[SevenNet-0 (machine-learned potential)] Ni2In in Fd-3m: E_f = -0.09 eV per atom
[PET-OMat-S (machine-learned potential)] Al5N3As2 in R3m: E_f = -0.72 eV per atom